{"compound": "rhombohedral Co2Sc2Se5", "space_group": "R-3m", "method": "r²SCAN+rVV10", "mean atomic volume [Å³/atom]": 22}